Calculated properties

Task: estimate the PET-OMat-S (machine-learned potential) result for MnFe3PtNi3 in Imm2 (+0.5% biaxial strain in the (001) plane).
Answer: strain energy 0.245 meV atom⁻¹ and average in-plane normal stress (+ tensile, − compressive) 0.651 GPa

Task: estimate the DFT-r2SCAN result for the zirconium molybdenum tungsten oxide Zr₂Mo₃WO₁₆ in P1 ((001)-plane biaxial strain: +1%).
Answer: strain energy 1.336 meV atom⁻¹ and average in-plane normal stress (+ tensile, − compressive) 1.912 GPa